DFT results

Compound	Space group	Theory	Remark	Formation energy per atom [eV atom⁻¹]
Au₄Al₅In₃	#111	r²SCAN+SOC	doubtful: it includes the strain energy of another functional's geometry	-0.41
Ni₃Pd	#164	PET-OMat-S (machine-learned potential)	-	0.10
PtNiGeSi	#26	PET-OMat-S (machine-learned potential)	-	-0.44
SnGeSe₂	#36	DFT (LDA)	-	-0.27
HfNb₃Ge₄	#59	MACE-MPA-0 (machine-learned potential)	-	-0.29
Ti3Co20C6	Fm-3m	DFT-PBE	-	-0.08
MoSeTe	#6	PBE+D3(BJ)	-	-0.39
Ge₃HfF₁₀	#47	SevenNet-0 (machine-learned potential)	-	-2.40